Calculated properties

Ga3RuTb (#221), neutral O at an interstitial site, 30-atom supercell
functional: DFT (PBEsol)
largest shift of a host atom: 0.447 Å

In3Ga3Al2N8 (C222), B substituting for Al, 25% B
functional: hybrid DFT (HSE06)
calculated widest gap near the Fermi level: 2.166 eV
calculated gap between filled and empty levels: 2.166 eV

Zn3HgMg2Te6 (#156)
functional: hybrid DFT (HSE06)
lattice constant a: 4.467 Å
lattice constant c: 21.95 Å

CdCu2GeTe4 (#121)
functional: MN12-SX
calculated widest gap near the Fermi level: 0.714 eV
calculated gap between filled and empty levels: 0.511 eV

AcCuF6 (R-3m), (11-20) surface, 3.6 Å film
functional: hybrid DFT (HSE06)
mean distance to the nearest neighbour: 1.979 Å
distance between the film's outermost nuclei: 2.545 Å
shortest distance between two atoms: 1.904 Å

PtHf2S3Se3 (#8), atomically thin sheet, 2-layer stack
functional: optB88-vdW
ionization potential: 5.90 eV

Ag4Cl3Br (#121), Cl-site S (site 2 of 2), substitution level 1/12
functional: hybrid DFT (HSE06)
remark: doubtful
net spin moment of the cell: 1 μB
largest spin moment on one atom: 0.352 μB

antifluorite CoLi6O4
functional: PBEsol+DMFT
largest lasting moment of a d shell in the paramagnet: 2.848 μB
largest instantaneous moment of a d shell: 2.875 μB